Crystal	Space group	System	Functional	Remark	Density of states within about 0.2 eV of the Fermi energy [states/eV per atom]
Pb2Lu	#139	(101) slab, 10.9 Å thick	DFT-HSE06	doubtful	0.610